First-principles data

Formula  Case  Theory  Remark  Result
Ce-doped m-HfO2 (P21/c), 6.25 cat% Ce  coherent with the (001) plane of the polar phase at +3% biaxial strain, in its own most stable orientation, one SQS supercell (Hf30Ce2O64)  r²SCAN+rVV10  -  CN_eff(Ce) 6.6; mean bond length at Ce sites 2.253 Å; CN_eff(Hf) 6.6; mean bond length at Hf sites 2.133 Å; CN_eff(O) 3.4; mean bond length at O sites 2.141 Å
isolated B⁰–P⁰ atom pair  lowest state found, referenced to the free atoms  scalar-relativistic PBE0  not checked against measurements  pair interaction energy at an interatomic distance of 1.3 Å 1.349 eV; pair interaction energy at an interatomic distance of 1.4 Å -1.024 eV; pair interaction energy at an interatomic distance of 1.5 Å -2.434 eV
single Cu adatom on suspended single-layer 1H-MoS2 containing one S vacancy in its upper face, at 4% biaxial tension  -  RPBE on r²SCAN+rVV10 geometries  the same calculation in r2SCAN+rVV10 missed its lab check; the top is a crossing of two electronic states  relative energy of the permeation transition state (reference: isolated atom) 0.48 eV; energy change from an adatom on the pristine sheet to the transition state for crossing the sheet 1.58 eV
SF4 adsorbed on hydroxylated anatase TiO2(001), with 4.7 terminal OH per nm²  coverage 0.78 per nm², intact  HSE06-D3//r²SCAN+rVV10  not checked against measurements; the real surface's reconstruction is left out; at best metastable, as a reacted form is lower in r2SCAN+rVV10  Ead (negative values indicate attraction to the surface) -0.52 eV
gas-phase dissociative ionization e⁻ + GeMe3I → GeMe2I⁺ + CH3 + 2 e⁻  -  PBE0-D3(BJ)//ωB97X-D3(BJ)  not checked against measurements  thermodynamic energy threshold E_thr at 0 K 10.01 eV
reaction Sc(MeCp)3* + H* → Sc(MeCp)2* + MeCpH* on Al/Sc-terminated Al3Sc(111)  MeCpH: 1-methylcyclopentadiene  optB88-vdW//rev-vdW-DF2  this method puts whole depositions too far uphill  reaction energy for separately adsorbed reactants and products 0.16 eV
a-InGaZnO4 model prepared by cooling at 3 K/ps  O atom (bonded to 2 In, 1 Ga and 1 Zn; 3.86 Å from the defect) at interstitial H (charge -1; as a hydroxyl; nearest metals Zn at 2.2 Å, In at 2.6 Å, Ga at 2.6 Å, In at 2.7 Å and In at 2.8 Å)  HSE06 on r²SCAN geometries  such values missed their lab check; a learned potential made the glass; metals trap two of the electrons, and in HSE06 such forms are almost never as stable as charge +1; includes a lasting rearrangement of the glass  C_Q (e²qQ/h) of ¹⁷O -2.80 MHz
a-HfO2/a-SiO2 stack  interstitial H (charge +1; 2.1 Å into the amorphous SiO2 from the interface; nearest its centre are H at 0.0 Å, O at 1.0 Å and Si at 2.3 Å) in a stack  PBEsol on HSE06 geometries  atoms' shifts narrowly missed their lab check; one small model of the interface  defect-induced initial-state O 1s core-level shift for one atom 1.0 Å from the defect center 2.57 eV; defect-induced initial-state Si 2p core-level shift for one atom 2.3 Å from the defect center 1.03 eV; defect-induced initial-state O 1s core-level shift for one atom 2.6 Å from the defect center 0.48 eV; defect-induced initial-state O 1s binding-energy shift for one atom 2.7 Å from the defect center (lower-valued of 2 site types at that distance) 0.48 eV; defect-induced initial-state O 1s binding-energy shift for one atom 2.7 Å from the defect center (higher-valued of 2 site types at that distance) 0.65 eV; defect-induced initial-state Hf 4f core-level shift for one atom 2.9 Å from the defect center 0.65 eV